crystal; system; method; remark; common logarithm of the defect's diffusion coefficient in cm² s⁻¹, charge state +1, 100 °C
interstitial H in amorphous In-Ga-Zn oxide (In:Ga:Zn = 1:3:2); 168-atom sample no. 1; DD-PBE0 + transition-state theory with r2SCAN prefactors; "a learned potential made the glass; the activation energy is too high, to judge by measurements"; -19.4